Task: estimate the PBE0-D3(BJ) result for gaseous Zn(SiMe3)Cl.
Answer: Zn-Si distance (centre to ligand) 2.350 Å, Zn-Cl distance (centre to ligand) 2.115 Å, intrinsic atomic orbital charge on the central Zn 1.03 e and Bader charge on the central Zn 0.50 e